Computed values

Formula & Space group & System & Functional & Remark & Result \\
\hline
3C-SiC & F$\bar{4}$3m, No. 216 & substitutional Ir impurity at the Si site, net magnetization 0 μB (q = +1), 1 μB (q = 0) & HSE06 + one-dimensional multiphonon theory & from an extrapolated curve; near or past the s-wave limit, so it only shows fast capture; such values missed their lab check badly, and real capture can be far faster & direct multiphonon-emission cross section for conduction-band electron capture at 300 K, q = +1 2.7e-13 cm²; direct multiphonon-emission cross section for conduction-band electron capture at 150 K, q = +1 5.3e-13 cm²; direct multiphonon-emission cross section for conduction-band electron capture at 450 K, q = +1 1.8e-13 cm²; direct multiphonon rate coefficient for electron capture at T = 300 K into the defect with initial charge q = +1 5.5e-06 cm³/s; apparent activation energy for thermally activated electron capture, from σ$_{n}$(T) near 300 K, capture at charge +1 -0.03 eV \\
monoclinic HfO$_{2}$ & - & O vacancy complexed with a substitutional S impurity at the O site, first O site 3-coordinate by Hf, mean 2.08 Å, second O site 3-coordinate by Hf, mean 2.08 Å, spin-only moments 1 μB (charge +3) and 0 μB (charge +2), charge +2 in a higher-lying local minimum & r2SCAN + one-dimensional multiphonon theory with HSE06 coupling & it has rearranged away from the named sites; one charge is never the lowest (negative U); the host also self-traps holes; from an extrapolated curve; the repulsion is overstated; such values missed their lab check badly, and real capture can be far faster & direct multiphonon hole capture cross-section at 300 K, charge state +2 9.2e-20 cm² \\
tetragonal SrTiO$_{3}$ & I4/mcm, No. 140 & substitutional Ru impurity at the Ti site, net magnetization 2 μB (q = +2), 3 μB (q = +1) & r2SCAN + one-dimensional multiphonon theory with HSE06 coupling & depends on the cell's size; may include a distortion of the host itself; other routes probably dominate; such values missed their lab check badly, and real capture can be far faster & direct multiphonon-emission cross section for conduction-band electron capture at 300 K, q = +2 4.1e-22 cm² \\
HfZrO$_{4}$ & Pc, No. 7 & substitutional Ag impurity at the Hf site, total magnetization (μB): 2 for q = +1, 1 for q = 0, metastable minimum for q = 0 & HISS + one-dimensional multiphonon theory with HSE06 coupling & the same atoms are lower as another defect; the host also self-traps holes; such values missed their lab check badly, and real capture can be far faster & direct multiphonon hole capture cross-section at 300 K, charge state 0 4.4e-15 cm² \\
α-quartz SiO$_{2}$ & P3$_{2}$21, No. 154 & Si vacancy complexed with a substitutional P impurity at the Si site, total magnetization (μB): 1 for q = -2, 0 for q = -3, metastable minimum for q = -3 & r2SCAN + one-dimensional multiphonon theory with HSE06 coupling & one charge is never the lowest (negative U); an unsure charge correction; one vibration describes it poorly; the repulsion is overstated; such values missed their lab check badly, and real capture can be far faster & direct multiphonon-emission cross section for conduction-band electron capture at 300 K, q = -2 9.4e-23 cm² \\
wurtzite AlN & - & substitutional Ta impurity at the Al site, net magnetization 0 μB (q = +2), 1 μB (q = +1) & r2SCAN + one-dimensional multiphonon theory with HSE06 coupling & from an extrapolated curve; other routes probably dominate; such values missed their lab check badly, and real capture can be far faster & direct multiphonon-emission cross section for conduction-band electron capture at 300 K, q = +2 1e-19 cm² \\
zinc blende GaP & - & P vacancy, net magnetization 0 μB (q = +3), 1 μB (q = +2) & DD-r2SCAN + one-dimensional multiphonon theory with HSE06 coupling & one charge is never the lowest (negative U); such values missed their lab check badly, and real capture can be far faster & direct multiphonon hole capture cross-section at 300 K, charge state +2 1.3e-20 cm² \\
beta-Si3N4 & P63/m & P on Si's site next to interstitial O, net spin 1 μB at charge 0 and 0 μB at charge -1 & DD-r2SCAN + one-dimensional multiphonon theory with HSE06 coupling & it has rearranged away from the named sites; from an extrapolated curve; other routes probably dominate; such values missed their lab check badly, and real capture can be far faster & direct multiphonon hole capture cross-section at 300 K, charge state -1 1.2e-16 cm² \\